At the r2SCAN meta-GGA level, non-polar orthorhombic (Pbcn) HfO2 with La on 6.25% of the cation sites and compensating vacancies on 1.56% of the O sites (clamped to the polar phase's (111) plane at +1% biaxial strain, in its own lowest orientation, one quasi-random Hf30La2O63 cell) (remark: not checked against measurements) shows a shortest pseudocubic lattice parameter of 5.035 Å, an intermediate pseudocubic lattice parameter of 5.233 Å and a longest pseudocubic lattice parameter of 5.515 Å.

According to DFT-LDA, (Mg, Ta):HfO2, antipolar orthorhombic Pbca, Mg/(all cations) = 3.12%, Ta/(all cations) = 6.25% (fully relaxed Hf29Ta2MgO64 supercell, one special quasi-random structure) (remark: not checked against measurements) has a shortest pseudocubic lattice parameter of 4.937 Å, an intermediate pseudocubic lattice parameter of 4.993 Å and a longest pseudocubic lattice parameter of 5.166 Å.

At the DFT-LDA level, antipolar orthorhombic (Pbca) ZrO2 with Ca on 3.12% of the cation sites, compensating vacancies on 1.56% of the O sites and uncompensated vacancies on 3.12% of the O sites (stress-free, one quasi-random Zr31CaO61 cell) (remark: not checked against measurements) shows a shortest pseudocubic lattice parameter of 4.988 Å, an intermediate pseudocubic lattice parameter of 5.029 Å and a longest pseudocubic lattice parameter of 5.210 Å.